DFT results

With PBEsol, we obtain for CuAuLaCa [Amm2] a DOS near EF (about ±0.2 eV) of 0.735 states/eV per atom, a mean carrier speed at the Fermi energy of 3.921 10⁵ m/s, a polycrystalline shear modulus in the Voigt-Reuss-Hill approximation of 20.36 GPa, a polycrystalline Young's modulus (Hill) of 54.45 GPa, a Poisson's ratio (Hill) of 0.337 and a longitudinal wave velocity of the polycrystalline aggregate of 3.341 km s⁻¹. With HSE06+D3(BJ), we obtain for SiS [Cmc2_1] ((010)-plane biaxial strain: +3%) (remark: doubtful) a calculated direct band gap of 0.678 eV.